First-principles data

With DFT (r2SCAN), we obtain for a Ga atom (bonded to 5 O; 3.62 Å from the defect) at an O vacancy holding one H (charge -1; as H on metal; the missing O was bonded to 1 Ga and 2 Zn; nearest metals Zn at 1.6 Å, Ga at 1.7 Å, Zn at 2.1 Å, Zn at 2.8 Å and Zn at 3.7 Å) in amorphous InGaZnO4 of low density (5.24 g/cm³) (remark: not checked against measurements; a learned potential made the glass; it may ionize in a larger cell; metals trap two of the electrons, and in HSE06 such forms are almost never as stable as charge +1; without the cell's charged background, about 0.2 eV higher per unit of positive charge; with the core hole its sign may differ) an initial-state Ga 1s core-level shift (CLS) from the mean Ga binding energy in the defect-free film of -0.56 eV and an initial-state Ga 1s core-level shift (CLS) from the same atom's binding energy in the pristine structure of -0.23 eV.